DFT results

When a bilayer of α-In2Se3-type In2Te3 (fourfold side up) on α-In2Se3-type In2Te3 (fourfold side down) in AbBcA CaBbC stacking (sites lettered from the bottom, anions in capitals) is calculated with LDA (remark: not checked against measurements; a layer's own planes slip at some shifts, so it may keep its form only by symmetry), the energy relative to AbBcA BcAaB stacking is 56.83 meV per unit cell, the interlayer spacing between the facing atomic planes is 2.996 Å, the interlayer shear mode of rigid layers is 11.0 cm-1 and the interlayer breathing mode of rigid layers is 21.8 cm-1.